According to r2SCAN, a free-standing 0.7 nm thick (110) film of Nb in Im-3m (3 atomic layers) (remark: not checked against measurements) has an E − E<sub>bulk</sub> per atom at 0 K of 0.718 eV atom⁻¹ and an excess energy per unit nominal surface area at 0 K of 2.21 J/m^2.

At the r2SCAN level, a free-standing 0.95 nm diameter [110] nanowire of TaAs in I4<sub>1</sub>md, no. 109 (20 atoms/cell, cell formula Ta<sub>10</sub>As<sub>10</sub>) (remark: not checked against measurements; partly reconstructed from the ideal cut) shows an E − E<sub>bulk</sub> per atom at 0 K of 0.674 eV atom⁻¹ and an excess energy per unit nominal surface area at 0 K of 1.48 J/m^2.

At the r2SCAN level, a free-standing 1.42 nm thick (100) film of Mo in Im-3m, no. 229 (9 monolayers) (remark: not checked against measurements) shows an E − E<sub>bulk</sub> per atom at 0 K of 0.488 eV atom⁻¹ and an excess energy per unit nominal surface area at 0 K of 3.54 J/m^2.

At the PBEsol on rescaled r²SCAN geometries level, a free-standing 0.63 nm diameter [110] nanowire of Ta in Im-3m (8 atoms per repeat) (remark: not checked against measurements) shows an E − E<sub>bulk</sub> per atom at 0 K of 2.095 eV atom⁻¹ and an excess energy per unit nominal surface area at 0 K of 2.96 J/m^2.